{"formula": "underdense amorphous InGaZnO₄ of density 5.53 g/cm³", "case": "O atom (neighbours Ga at 1.87 Å (which has 4 O), Ga at 2.04 Å (4 O), In at 2.16 Å (4 O); 1.81 Å from the defect) at an O vacancy (charge +2; the missing O was bonded to 3 In and 1 Ga; nearest metals Ga at 2.1 Å, In at 2.3 Å, In at 2.6 Å, In at 2.6 Å and Ga at 3.3 Å), broadened by 1 eV, energy scale aligned to the experimental peak of ZnO", "xc": "r2SCAN with a full core hole", "remark": "such values missed their lab check; a learned potential made the glass; includes a lasting rearrangement of the glass", "E_onset (O K-edge, σ = 0.25 Mb) [eV]": 531.91, "centre of gravity of the oxygen K-edge X-ray absorption spectrum over 528–548 eV [eV]": 538.27, "O K-edge XAS peak position (1st of 3 peaks) [eV]": 533.1, "position of the 2nd of 3 oxygen K-edge absorption peaks [eV]": 537.6, "energy of the 3rd of 3 peaks in the O K-edge XAS spectrum [eV]": 543.1}